Compound, System, Functional, Remark, Equilibrium trap charge state with E_F at E_v of a-La2O3 [e], Most stable charge state when E_F lies at the CBM of a-La2O3 [e]
interstitial O near the interface of amorphous La2O3 on amorphous SiO2, "1.8 Å into the amorphous La2O3 from interface 1, bonded to 4 La at charge +2, bonded to 4 La at charge -2", TASK, one site in one model; shallow levels aren't counted; includes a wider rearrangement of the stack; the defect moves or rebonds away from this site; its depth differs with its charge, 2, -2